Simulation summary

r2SCAN+rVV10 gives the reaction HfCp2Me2 → Hf(C5H5)Me2* + C5H5* (HfCp2Me2 = bis(cyclopentadienyl)dimethylhafnium) on clean ruthenium (0001) surface (1.01 nm² supercell) a partial charge of the reacting Ru atom at the transition state from Bader analysis of 0.00 e and a partial charge of the reacting Hf atom at the transition state from Bader analysis of 1.93 e.